Calculated properties

With HSE06@PBE, we obtain for In2Al5AsSbP5 (Cm) a computed band gap of 1.56 eV.
With LDA (VWN), we obtain for a (111) film of Co (about 14 Å thick, with Ni for the outermost Co) a computed band gap of 0.00 eV.
With GGA-PBE, we obtain for a sheet of Al2BN3 a computed band gap of 3.23 eV.
Calculations on trigonal Ni₂In₃(0001) surface (P3̄m1) (15.8 Å film) with r²SCAN yield a computed band gap of 0.00 eV.
Calculations on the (0001) surface of β-Si3N4 (P63/m) (4.4 Å film) with HSE06 yield a computed band gap of 2.47 eV. In the lab, bulk Si3N4 (amorphous) shows a band gap of 5.0 eV (approximate value).
With GGA-PBEsol, we obtain for a (001) film of Mo2Fe (about 13 Å thick ({110} on the underlying cubic axes), with W for the outermost Mo) a computed band gap of 0.00 eV.
Calculations on a sheet of SnPb2Ge3Se6 with HSE06 yield a computed band gap of 1.52 eV.
With HSE06@PBE, we obtain for trigonal KRbZrF₆ (P3̄m1) a computed band gap of 9.45 eV.
Calculations on rhombohedral La₃Pt₂ (R3̄) with GGA-PBEsol yield a computed band gap of 0.00 eV.
With GLLB-SC, we obtain for trigonal Ga₃AlN₄ (P3m1) a computed band gap of 3.52 eV. In the lab, Al0.25Ga0.75N (alloy) shows an optical gap of 4.2 eV (film, nanostructure, 10 K, approximate absorption edge, waveguide layer in GaN quantum dot heterostructure, photoluminescence excitation).
Calculations on a sheet of monoclinic HfPtS₄ (C2/m) (1 layer) with rev-vdW-DF2 yield a computed band gap of 0.87 eV.
With revPBE, we obtain for monoclinic Al₅InAs₆(0 1 0) surface (Cm) (6.1 Å film) a computed band gap of 0.33 eV.